In1 S2 Ta1 [P63/mmc] / DFT-r2SCAN / magnetization M 0.00 μB/atom
Ag2 Br6 Pd1 [Fddd] / DFT-r2SCAN / magnetization M 0.00 μB/atom
Ca1 Mn1 N2 [R-3m] / r²SCAN+rVV10 / magnetization M 0.00 μB/atom
Ga1 Li1 N4 Si2 [I-4] / DFT-r2SCAN / magnetization M 0.00 μB/atom
Fe1 Mn1 O5 V1 [C2/c] / r²SCAN+U / magnetization M 0.00 μB/atom
Au3 Ga4 Gd2 Ir1 [P-4m2] / DFT-r2SCAN / magnetization M 0.00 μB/atom
Co3 Fe1 Si4 Zr2 [P-4m2] / DFT-r2SCAN / magnetization M 0.00 μB/atom
Br1 Ir1 Se1 [R-3] / r²SCAN+rVV10 / magnetization M 0.00 μB/atom
Fr2Zn3S4 [Ibam] / DFT-HSE06 / magnetization M 0.00 μB/atom
Ag1 C2 Mn6 Zn1 [Fm-3m] / DFT-r2SCAN / magnetization M 2.04 μB/atom
Li2PbO3 (lithium metaplumbate) [C2/c] / DFT-r2SCAN / magnetization M 0.00 μB/atom
NaOsO3 [Cmcm] / DFT-r2SCAN / magnetization M 0.00 μB/atom
Os3 Ta2 Y1 [P4mm] / DFT-r2SCAN / magnetization M 0.03 μB/atom
Sb2Te2Se [P-3m1] / r²SCAN+D4 / magnetization M 0.00 μB/atom
Pb1 S3 Zr1 [Pnma] / DFT-r2SCAN / magnetization M 0.00 μB/atom
H1 Li1 Pd1 [P4/mmm] / DFT-PBE / magnetization M 0.00 μB/atom
NaNbO3 (sodium metaniobate) [Pnma] / DFT-r2SCAN / magnetization M 0.00 μB/atom
RbMnCl4 [P4/mmm] / r²SCAN+U / magnetization M 0.67 μB/atom
Cl4 Ge1 Mn1 [Fdd2] / r²SCAN+U / magnetization M 0.00 μB/atom
Au1 F9 Ni2 Rb3 [P4/mmm] / r²SCAN+U / magnetization M 0.00 μB/atom
H2 Mn1 O4 Si1 [P21] / DFT-PBE / magnetization M 0.00 μB/atom
H2 I1 Rb1 S1 [Pmma] / rev-vdW-DF2 / magnetization M 0.00 μB/atom
Cl6 Fe1 Li1 Mn1 [C2] / r²SCAN+U / magnetization M 0.00 μB/atom
O2 Pb1 Tl2 [P-3m1] / DFT-PBEsol / magnetization M 0.00 μB/atom